At the HSE06 hybrid DFT level, tetragonal LaScGa2 (P4/mmm) (uniaxial strain ∥ [001]: -0.5%) shows a calculated band-gap energy of 0.0 eV.
At the DFT (PBEsol) level, orthorhombic Au2GeS3 (Cmc21) shows a mh* (harmonic average over directions) of 0.626 m0, a polycrystalline shear modulus in the Voigt-Reuss-Hill approximation of 7.26 GPa, a polycrystalline Young's modulus (Hill) of 18.46 GPa, a VRH Poisson's ratio of 0.271 and a longitudinal acoustic velocity (polycrystalline average) of 1.886 km s⁻¹.
According to r2SCAN meta-GGA, rhombohedral CdInPSe (R3m) has a minimum optical phonon frequency ω_min at the Γ point (imaginary modes negative) of 43.08 cm⁻¹, a lattice thermal conductivity (κxx + κyy + κzz)/3 at 300 K of 10.78 W/(m·K), a κ_lat ⊥ c at 300 K of 10.86 W/(m·K) and an orientation-averaged phonon thermal conductivity at 300 K for isotopically pure material of 10.98 W/(m·K).
According to LC-ωPBE, HfSn2O6 (P-31m) (+2.4% uniaxial strain along [0001]) has a minimum optical phonon frequency ω_min at the Γ point (imaginary modes negative) of 112.0 cm⁻¹.
According to DFT (PBEsol), orthorhombic Ca2Pt5AuAl4 (Cmmm) (remark: doubtful) has a D(E) averaged from about 0.4 eV below to about 0.4 eV above EF of 0.306 states/eV per atom and a mixing enthalpy with respect to P6/mmm CaPt3Al2 and P6/mmm CaAu3Al2 of 3.542 meV per atom.
At the rev-vdW-DF2 level, TaNbCu3Al3 (P4mm) (-1.5% biaxial strain in the (001) plane) shows a D(E) averaged from about 0.2 eV below to about 0.2 eV above EF of 0.512 states/eV per atom.
According to HSE06 hybrid DFT, rhombohedral Ti2W5 (R-3m) (remark: doubtful: it includes the strain energy of another functional's geometry) has an E_f of 0.0 eV atom⁻¹.
According to r²SCANh, tetragonal AgPbTeF (P4/nmm) (at 1.5 GPa) has a calculated band-gap energy of 1.6 eV.
At the r2SCAN meta-GGA level, tetragonal CuZn2Al (I-4m2) shows a unit-cell edge length a of 3.798 Å, a c of 7.589 Å, a ρ_calc of 6.712 g/cm3 and an average distance from each atom to its closest neighbor of 2.684 Å.
At the WC level, tetragonal BaAuGe3 (I4mm) shows a D(E) averaged from about 0.2 eV below to about 0.2 eV above EF of 0.254 states/eV per atom.
According to SCAN+rVV10, orthorhombic Nb3WSn2 (Amm2) has a volume of 18 Å3/atom.
At the DFT (PBEsol) level, monoclinic Hf4Si3Ge (Pm) shows a D(E) averaged from about 0.4 eV below to about 0.4 eV above EF of 0.270 states/eV per atom, a polycrystalline shear modulus in the Voigt-Reuss-Hill approximation of 95.85 GPa, a polycrystalline Young's modulus (Hill) of 238.4 GPa, a frequency of the highest optical mode at Γ in the computed cell of 411.0 cm⁻¹, a mixing enthalpy with respect to Pnma HfSi and Pnma HfGe of 4.394 meV per atom and a VRH Poisson's ratio of 0.244.